Computed values

Calculations on ZrTaSTe$_{3}$ (space group P3m1, #156) ((0001) biaxial strain, ε = -3%) with SCAN+rVV10 yield a calculated band gap of 0.0 eV.

Calculations on CuAlF4 (space group P-43m) (at 4 GPa) with DFT (r2SCAN) yield a volume of 13 Å³/atom.